Computed values

| crystal | symmetry | theory | cell volume per atom [A^3/atom] |
|---|---|---|---|
| PbZn2PSb | P4mm | SCAN | 25 |